orthorhombic Ca₂Cu₄GeAs₃ [C222], Pb at the As position (4-fold site), substituted fraction x = 1/9 by PET-OMat-S (machine-learned potential) => substitutional energy 1.09 eV
rock-salt ScS [Fm3̄m], O at the S position, substituted fraction x = 1/16 by DFT-LDA (remark: doubtful: it includes the strain energy of another functional's geometry) => substitutional energy -1.41 eV
In3GaAl2As6 [Cm], Ge substituting for In (site 2 of 3), 1 in 9 by vdW-DF3-opt1 (remark: doubtful: it includes the strain energy of another functional's geometry) => substitutional energy 1.10 eV
L12 Pt₃Ag [Pm3̄m], Ni at the Ag position, substituted fraction x = 1/8 by PET-OMat-S (machine-learned potential) => substitutional energy -0.26 eV
MAX-phase V₂GaC, Ru at the vanadium position, substituted fraction x = 1/16 by r2SCAN meta-GGA => substitutional energy 1.38 eV
monoclinic SrCa₂LaIr [P2/m], Fe at the Ir position, substituted fraction x = 1/6 by HSE06 hybrid DFT (remark: doubtful: it includes the strain energy of another functional's geometry) => substitutional energy 2.32 eV
rhombohedral Ti₃N [R3̄c], vanadium at the Ti position, substituted fraction x = 1/24 by r2SCAN meta-GGA => substitutional energy 0.45 eV
CaMg5Ga2 [Immm], Cd substituting for Ga, 1 in 6 by r2SCAN meta-GGA => substitutional energy 0.46 eV
Sn3Ge13 [Cm], Al substituting for Sn (site 3 of 3), 1 in 6 by r²SCAN+SOC (remark: doubtful: it includes the strain energy of another functional's geometry) => substitutional energy -0.03 eV
triclinic Ca₃NiGa₃ [P1̄], Pd at the Ni position, substituted fraction x = 1/4 by PET-OMat-S (machine-learned potential) => substitutional energy -0.89 eV
9R-BaRuO3 [R-3m], Ca substituting for Ba (site 2 of 2), 1 in 6 by r2SCAN meta-GGA => substitutional energy 0.94 eV
4H-SiC [P6₃mc], B at the C position (site 2 of 2), substituted fraction x = 1/16 by PET-MAD-S 1.6+D3(BJ) (machine-learned potential) => substitutional energy 2.11 eV
orthorhombic RuWO₅ [Amm2], Se at the O position (next to 2 Ru and 1 W), substituted fraction x = 1/20 by HSE06 hybrid DFT (remark: doubtful: the cell isn't fully relaxed) => substitutional energy 3.20 eV
monoclinic Ag₂HgSnSSe₃ [Cm], Au at the Hg position, substituted fraction x = 1/4 by HSE06 hybrid DFT (remark: doubtful: it includes the strain energy of another functional's geometry) => substitutional energy 1.40 eV
ε-MoO₃, Ge at the Mo position, substituted fraction x = 1/8 by rVV10 => substitutional energy 6.19 eV
cubic Ba₂TiNbO₆ [Fm3̄m], Pt at the Ti position, substituted fraction x = 1/4 by DFT (PBEsol) => substitutional energy 7.89 eV
orthorhombic AgSe₂NbO₇ [Cmcm], Bi at the Se position, substituted fraction x = 1/8 by MACE-MPA-0+D3(BJ) (machine-learned potential) => substitutional energy -1.04 eV
cubic Hf₄Co₇Ge₆ [Im3̄m], Sc at the Hf position, substituted fraction x = 1/8 by r2SCAN meta-GGA => substitutional energy -0.46 eV
cubic EuPt₄In [F4̄3m], K at the Eu position, substituted fraction x = 1/4 by MACE-MPA-0 (machine-learned potential) => substitutional energy 2.82 eV
tetragonal Mg₃CrPt₁₂ [P4/mmm], Pd at the Pt position (site 3 of 5), substituted fraction x = 1/24 by DFT (PBEsol) => substitutional energy 0.12 eV
CoAlGe [P4/nmm], Sn substituting for Ge, 1 in 8 by r²SCAN+rVV10 => substitutional energy 0.59 eV
trigonal ZrTiVN₃ [P3m1], Ta at the Zr position, substituted fraction x = 1/4 by MACE-MPA-0 (machine-learned potential) (remark: doubtful: the cells may differ in a second way, such as a distortion that only some of them made, so their differences needn't come from the stated change) => substitutional energy 1.07 eV
orthorhombic Ag₂GeS₃ [Cmc2₁], Br at the S position (next to 1 Ge), substituted fraction x = 1/24 by r2SCAN meta-GGA (remark: doubtful: a missing or small moment may come from starting with too little spin, or none) => substitutional energy 0.47 eV
tetragonal Ca₂Pd₄SnSi₃ [P4̄m2], As at the Sn position, substituted fraction x = 1/4 by DFT (PBEsol) => substitutional energy -0.05 eV